* a Si dangling bond (backed by three N) with P in place of the Si near the interface of Si3N4 on the polar faces of GaN, 1.0 Å into the amorphous Si3N4 from interface 2, the N face, (000-1), of GaN against Si3N4: HISS (remark: one site in one model; the glass itself may hold the carrier; the same calculation in HSE06 missed its lab check) transition level above valence band of GaN (0/-1) 3.46 eV
* V_O near the Al₂O₃/GaN(0001) interface, 4.8 Å into the amorphous Al2O3 from interface 1, the Ga face, (0001), of GaN against Al2O3, at a site bonded to 3 Al: TASK (remark: one site in one model; a metastable level in HSE06; not converged with the cell's size; the same calculation in HSE06 missed its lab check) transition level above valence band of GaN (+1/0) 1.34 eV
* N DB with three Ga back bonds near the SiO₂/GaN interfaces on the polar faces, 1.1 Å into the GaN from interface 2, the N face, (000-1), of GaN against SiO2: TASK (remark: one site in one model; the same calculation in HSE06 failed its lab check on Si and SiC) transition level above valence band of GaN (0/-1) 1.30 eV
* N vacancy with added H near the interface of pseudomorphic Al0.25Ga0.75N on GaN(0001), 1.6 Å into the GaN from interface 1, the Ga face, (0001), of GaN against Al0.25Ga0.75N: TASK (remark: one site in one model; a metastable level in HSE06; its depth differs with its charge; the same calculation in HSE06 missed its lab check) transition level above valence band of GaN (+1/0) 1.60 eV
* Ga dangling bond (backed by three N) with Ge in place of the Ga near the interface of Al2SiO5 on GaN(0001), 0.8 Å into the GaN from interface 1, the Ga face, (0001), of GaN against Al2SiO5: r2SCAN (remark: one site in one model; the same calculation in HSE06 missed its lab check) transition level above valence band of GaN (+2/+1) 0.50 eV, transition level above valence band of GaN (+1/0) 1.17 eV